First-principles data

Q: What does PBEsol+D3(BJ) give for Al3InO6 [R3, no. 146]?
A: The atomic volume is 9 Å³ per atom.